First-principles data

CH3CH* → CH3* + CH* on Ir(111) | harmonic transition-state theory on r²SCAN+rVV10//rev-vdW-DF2 (remark: the same calculation in rev-vdW-DF2 missed its lab check on barriers) | log10(k_f/s⁻¹) at 200 °C 4.0 | log10(k_f/s⁻¹) at 300 °C 5.5 | log10(k_f/s⁻¹) at 400 °C 6.7 | log₁₀(k_−1/s⁻¹), reverse step, per site with θ = 1 for each reacting adsorbate, T = 300 °C -0.4
AlH(CH3)2F* + RhF5* → Al(CH3)2F* + RhHF5* on RhAl(110) (Al/Rh termination) | harmonic transition-state theory on rev-vdW-DF2 (remark: this method missed its lab check on barriers; a pose with a barely broken bond is lower; only an estimate, as no saddle converged; further bonds break past the saddle) | log10(k_f/s⁻¹) at 200 °C, per site at unit coverages -3.9 | log10(k_f/s⁻¹) at 300 °C, per site at unit coverages -1.4 | log10(k_f/s⁻¹) at 400 °C, per site at unit coverages 0.4
reaction CH3O* + NH3* → CH3OH* + NH2* on N-terminated ε-TaN(10-11) | harmonic transition-state theory on r²SCAN+rVV10//rev-vdW-DF2 (remark: the same calculation in rev-vdW-DF2 missed its lab check on barriers) | log10(k_f/s⁻¹) at 200 °C, per site at unit coverages -1.8 | log10(k_f/s⁻¹) at 300 °C, per site at unit coverages 0.6 | log10(k_f/s⁻¹) at 400 °C, per site at unit coverages 2.3 | log₁₀(k_−1/s⁻¹), reverse step, per site with θ = 1 for each reacting adsorbate, T = 300 °C 5.9
*SiHF2 → *SiHF + *F on C54-TiSi2(111) (Si-terminated) | harmonic transition-state theory on rev-vdW-DF2 (remark: this method missed its lab check on barriers) | log10(k_f/s⁻¹) at 200 °C 8.7 | log10(k_f/s⁻¹) at 300 °C 9.4 | log10(k_f/s⁻¹) at 400 °C 9.8 | log₁₀(k_−1/s⁻¹), reverse step, per site with θ = 1 for each reacting adsorbate, T = 300 °C 10.8
reaction Ti(N(CH3)2)CpN* + H* → TiCpN* + HN(CH3)2* on N/Ti-terminated TiN(100) | harmonic transition-state theory on RPBE//rev-vdW-DF2 (remark: the saddle is only one stage's, and another may be higher; DFT didn't follow the whole path) | log10(k_f/s⁻¹) at 200 °C, per site at unit coverages 4.6 | log10(k_f/s⁻¹) at 300 °C, per site at unit coverages 6.5 | log10(k_f/s⁻¹) at 400 °C, per site at unit coverages 7.7
CH3F* → CH3* + F* on Al/Co-terminated CoAl(110) | harmonic transition-state theory on r²SCAN+rVV10//rev-vdW-DF2 (remark: the same calculation in rev-vdW-DF2 missed its lab check on barriers; the energy of spin polarization is rev-vdW-DF2's; the slab's lower magnetic state isn't used) | log10(k_f/s⁻¹) at 200 °C 3.4 | log10(k_f/s⁻¹) at 300 °C 5.2 | log10(k_f/s⁻¹) at 400 °C 6.4 | log₁₀(k_−1/s⁻¹), reverse step, per site with θ = 1 for each reacting adsorbate, T = 300 °C -10.9 | log10 of the reactive sticking probability at 300 °C -7.2
elementary step CH2CHC* → CHCHC* + H* on the Si-terminated (011) surface of PtSi (axes b < a < c) | harmonic transition-state theory on r²SCAN+rVV10//rev-vdW-DF2 (remark: the same calculation in rev-vdW-DF2 missed its lab check on barriers) | log10(k_f/s⁻¹) at 200 °C -2.1 | log10(k_f/s⁻¹) at 300 °C 0.5 | log10(k_f/s⁻¹) at 400 °C 2.4 | log₁₀(k_−1/s⁻¹), reverse step, per site with θ = 1 for each reacting adsorbate, T = 300 °C 4.5
CH3NCCH2* → CH3N* + CH2C* on Al/Sc-terminated Al3Sc(111) | harmonic transition-state theory on RPBE//rev-vdW-DF2 | log10(k_f/s⁻¹) at 200 °C 2.4 | log10(k_f/s⁻¹) at 300 °C 4.3 | log10(k_f/s⁻¹) at 400 °C 5.7 | log₁₀(k_−1/s⁻¹), reverse step, per site with θ = 1 for each reacting adsorbate, T = 300 °C -0.8 | log10 of the reactive sticking probability at 300 °C -2.6
loss of SiH2 from cyclo[C(CH2CH3)(SiH2)CHCHCHCH](a) to give EtCp(a) + SiH2(a) on CoSi2 (Si-terminated (111) surface) | harmonic transition-state theory on RPBE//rev-vdW-DF2 | log10(k_f/s⁻¹) at 200 °C 7.9 | log10(k_f/s⁻¹) at 300 °C 8.8 | log10(k_f/s⁻¹) at 400 °C 9.5 | log₁₀(k_−1/s⁻¹), reverse step, per site with θ = 1 for each reacting adsorbate, T = 300 °C 4.3
the reaction CH3CH(CH3)NCHCNC(CH2)CH3* + O* → CH3CH(CH3)NCHCNC(CH2)CH2* + OH* on Ni(111) | harmonic transition-state theory on rev-vdW-DF2 (remark: this method missed its lab check on barriers; the barrier may be too low, as DFT didn't follow the whole path) | log10(k_f/s⁻¹) at 200 °C, per site at unit coverages 0.9 | log10(k_f/s⁻¹) at 300 °C, per site at unit coverages 2.9 | log10(k_f/s⁻¹) at 400 °C, per site at unit coverages 4.4 | log₁₀(k_−1/s⁻¹), reverse step, per site with θ = 1 for each reacting adsorbate, T = 300 °C 3.8
the reaction MoO2(C2H5)I* → MoO2I* + C2H5* on Mo(110) | harmonic transition-state theory on r²SCAN+rVV10//rev-vdW-DF2 (remark: the same calculation in rev-vdW-DF2 missed its lab check on barriers) | log10(k_f/s⁻¹) at 200 °C 7.7 | log10(k_f/s⁻¹) at 300 °C 8.6 | log10(k_f/s⁻¹) at 400 °C 9.2
reaction CH3CHCHC* → CH2CHCHC* + H* on Si-terminated ZrSi2(021) (axes c < a < b) | harmonic transition-state theory on rev-vdW-DF2 (remark: this method missed its lab check on barriers) | log10(k_f/s⁻¹) at 200 °C -0.1 | log10(k_f/s⁻¹) at 300 °C 2.2 | log10(k_f/s⁻¹) at 400 °C 3.9 | log₁₀(k_−1/s⁻¹), reverse step, per site with θ = 1 for each reacting adsorbate, T = 300 °C -0.3
(CH3)3CN(ads) → CH3C(CH3)N(ads) + CH3(ads) on hexagonal MoSi2(10-11) (Si termination) | harmonic transition-state theory on RPBE//rev-vdW-DF2 | log10(k_f/s⁻¹) at 200 °C -6.6 | log10(k_f/s⁻¹) at 300 °C -3.1 | log10(k_f/s⁻¹) at 400 °C -0.5 | log₁₀(k_−1/s⁻¹), reverse step, per site with θ = 1 for each reacting adsorbate, T = 300 °C -9.5
reaction Ni(Me-amd)2* + H* → Ni(Me-amd)* + HMe-amd* on Al/Ni-terminated NiAl(110), HMe-amd: N,N'-dimethylacetamidine, Me-amd: N,N'-dimethylacetamidinate | harmonic transition-state theory on optB88-vdW//rev-vdW-DF2 (remark: the same calculation in rev-vdW-DF2 missed its lab check on barriers; the saddle is only one stage's, and another may be higher; DFT didn't follow the whole path) | log10(k_f/s⁻¹) at 200 °C, per site at unit coverages -0.5 | log10(k_f/s⁻¹) at 300 °C, per site at unit coverages 1.7 | log10(k_f/s⁻¹) at 400 °C, per site at unit coverages 3.3 | log₁₀(k_−1/s⁻¹), reverse step, per site with θ = 1 for each reacting adsorbate, T = 300 °C 6.8
splitting of surface-bound SiCH3 into surface-bound CH3 and one silicon adatom on the nickel/silicon-terminated (111) face of NiSi | harmonic transition-state theory on RPBE//rev-vdW-DF2 | log10(k_f/s⁻¹) at 200 °C -1.1 | log10(k_f/s⁻¹) at 300 °C 1.2 | log10(k_f/s⁻¹) at 400 °C 2.9 | log₁₀(k_−1/s⁻¹), reverse step, per site with θ = 1 for each reacting adsorbate, T = 300 °C -0.7
CCHCCHCO* → CHCCHC* + CO* on Rh(111) | harmonic transition-state theory on r²SCAN+rVV10//rev-vdW-DF2 (remark: the same calculation in rev-vdW-DF2 missed its lab check on barriers; the slab's lower magnetic state isn't used) | log10(k_f/s⁻¹) at 200 °C 4.7 | log10(k_f/s⁻¹) at 300 °C 6.4 | log10(k_f/s⁻¹) at 400 °C 7.6 | log₁₀(k_−1/s⁻¹), reverse step, per site with θ = 1 for each reacting adsorbate, T = 300 °C -0.2
RuO3(a) → RuO2(a) + O(a) on the Ru(0001) surface with a preadsorbed silicon density of 15.7 atoms/nm², in-plane cell area 1.02 nm² | harmonic transition-state theory on RPBE//rev-vdW-DF2 (remark: the surface itself rearranges; an adsorbed state may be short-lived; the barrier may be far too high, as the path may not begin at the reactant's lowest pose; the layer is metastable; only an estimate, as no saddle converged) | log10(k_f/s⁻¹) at 200 °C 11.8 | log10(k_f/s⁻¹) at 300 °C 12.1 | log10(k_f/s⁻¹) at 400 °C 12.3
F atom transfer from adsorbed SiClF3 to the Si-terminated (112) surface of tetragonal WSi2, leaving SiClF2* | harmonic transition-state theory on optB88-vdW//rev-vdW-DF2 (remark: the same calculation in rev-vdW-DF2 missed its lab check on barriers) | log10(k_f/s⁻¹) at 200 °C 4.3 | log10(k_f/s⁻¹) at 300 °C 5.6 | log10(k_f/s⁻¹) at 400 °C 6.5 | log₁₀(k_−1/s⁻¹), reverse step, per site with θ = 1 for each reacting adsorbate, T = 300 °C -3.8 | log10 of the reactive sticking probability at 300 °C -7.3
C2H4* → CH2CH* + H* on the Si-terminated NiSi2(111) surface | harmonic transition-state theory on optB88-vdW//rev-vdW-DF2 (remark: the same calculation in rev-vdW-DF2 missed its lab check on barriers) | log10(k_f/s⁻¹) at 200 °C -1.1 | log10(k_f/s⁻¹) at 300 °C 1.3 | log10(k_f/s⁻¹) at 400 °C 3.0 | log₁₀(k_−1/s⁻¹), reverse step, per site with θ = 1 for each reacting adsorbate, T = 300 °C 2.8 | log10 of the reactive sticking probability at 300 °C -6.0
the reaction CH3NH* → CH2NH* + H* on Si-terminated TiSi(210) (axes b < c < a) | harmonic transition-state theory on RPBE//rev-vdW-DF2 | log10(k_f/s⁻¹) at 200 °C 1.8 | log10(k_f/s⁻¹) at 300 °C 3.6 | log10(k_f/s⁻¹) at 400 °C 5.0 | log₁₀(k_−1/s⁻¹), reverse step, per site with θ = 1 for each reacting adsorbate, T = 300 °C 9.3
reaction Al(C2H5)* → Al* + C2H5* on Al-terminated Al3Ti(110) | harmonic transition-state theory on r²SCAN+rVV10//rev-vdW-DF2 (remark: the same calculation in rev-vdW-DF2 missed its lab check on barriers) | log10(k_f/s⁻¹) at 200 °C 1.2 | log10(k_f/s⁻¹) at 300 °C 3.1 | log10(k_f/s⁻¹) at 400 °C 4.5 | log₁₀(k_−1/s⁻¹), reverse step, per site with θ = 1 for each reacting adsorbate, T = 300 °C 8.4
formation of C2* and H* from CHC* on the Mo/N-terminated β-Mo2N(001) slab | harmonic transition-state theory on optB88-vdW//rev-vdW-DF2 (remark: the same calculation in rev-vdW-DF2 missed its lab check on barriers) | log10(k_f/s⁻¹) at 200 °C 2.5 | log10(k_f/s⁻¹) at 300 °C 4.3 | log10(k_f/s⁻¹) at 400 °C 5.6 | log₁₀(k_−1/s⁻¹), reverse step, per site with θ = 1 for each reacting adsorbate, T = 300 °C 4.8
CH3CH2CH2CH2* → CH3CH2CH2CH* + H* on the Si-terminated NbSi2(10-12) surface | harmonic transition-state theory on optB88-vdW//rev-vdW-DF2 (remark: the same calculation in rev-vdW-DF2 missed its lab check on barriers; the barrier may be too low, as DFT didn't follow the whole path) | log10(k_f/s⁻¹) at 200 °C 4.5 | log10(k_f/s⁻¹) at 300 °C 6.0 | log10(k_f/s⁻¹) at 400 °C 7.1 | log₁₀(k_−1/s⁻¹), reverse step, per site with θ = 1 for each reacting adsorbate, T = 300 °C 6.1
the reaction Cu(iPr-amd)* → Cu(CH3CH(CH2)NC(CH3)NCH(CH3)CH3)* + H* on Al-terminated θ-CuAl2(001) precovered with 21.9 Cu per nm², 1.83 nm² cell, iPr-amd: N,N'-diisopropylacetamidinate | harmonic transition-state theory on RPBE//rev-vdW-DF2 (remark: the surface itself rearranges; the layer rearranges into a lower form than its reference; counts from the reactant's rearranged layer; the top may be too high, as its layer is in a higher form than the reactant's; the layer is metastable; may be too fast, as any rise to the separated fragments isn't counted) | log10(k_f/s⁻¹) at 200 °C -4.0 | log10(k_f/s⁻¹) at 300 °C -1.2 | log10(k_f/s⁻¹) at 400 °C 0.8
reaction N2* → 2 N* on Ru/Si-terminated CsCl-type RuSi(110) | harmonic transition-state theory on rev-vdW-DF2 (remark: this method missed its lab check on barriers; a much lower path may exist) | log10(k_f/s⁻¹) at 200 °C -15.2 | log10(k_f/s⁻¹) at 300 °C -10.6 | log10(k_f/s⁻¹) at 400 °C -7.3 | log₁₀(k_−1/s⁻¹), reverse step, per site with θ = 1 for each reacting adsorbate, T = 300 °C -6.2 | log10 of the reactive sticking probability at 300 °C -21.6
bond scission of adsorbed CHCHC that gives CHC* and CH* on the Al-terminated (100) surface of RuAl | harmonic transition-state theory on rev-vdW-DF2 (remark: this method missed its lab check on barriers) | log10(k_f/s⁻¹) at 200 °C -3.6 | log10(k_f/s⁻¹) at 300 °C -0.6 | log10(k_f/s⁻¹) at 400 °C 1.6 | log₁₀(k_−1/s⁻¹), reverse step, per site with θ = 1 for each reacting adsorbate, T = 300 °C 6.7
CH3NCH(ads) → CH3N(ads) + CH(ads) on HfSi(210) (Si termination, cell axes b < c < a) | harmonic transition-state theory on RPBE//rev-vdW-DF2 | log10(k_f/s⁻¹) at 200 °C 2.5 | log10(k_f/s⁻¹) at 300 °C 4.4 | log10(k_f/s⁻¹) at 400 °C 5.8 | log₁₀(k_−1/s⁻¹), reverse step, per site with θ = 1 for each reacting adsorbate, T = 300 °C -4.4
CC(C)NH2* → CCNH2* + C* on Co(0001) | harmonic transition-state theory on optB88-vdW//rev-vdW-DF2 (remark: the same calculation in rev-vdW-DF2 missed its lab check on barriers) | log10(k_f/s⁻¹) at 200 °C 1.8 | log10(k_f/s⁻¹) at 300 °C 3.9 | log10(k_f/s⁻¹) at 400 °C 5.3 | log₁₀(k_−1/s⁻¹), reverse step, per site with θ = 1 for each reacting adsorbate, T = 300 °C 5.8
the reaction Al(EtCp)I2* → AlI2* + (EtCp)* on Al/Ir-terminated IrAl(110) | harmonic transition-state theory on optB88-vdW//rev-vdW-DF2 (remark: the same calculation in rev-vdW-DF2 missed its lab check on barriers; the barrier may be too low, as DFT didn't follow the whole path; the barrier may be far too high, as the path may not begin at the reactant's lowest pose) | log10(k_f/s⁻¹) at 200 °C 3.4 | log10(k_f/s⁻¹) at 300 °C 5.1 | log10(k_f/s⁻¹) at 400 °C 6.3 | log₁₀(k_−1/s⁻¹), reverse step, per site with θ = 1 for each reacting adsorbate, T = 300 °C 4.9 | log10 of the reactive sticking probability at 300 °C 0.0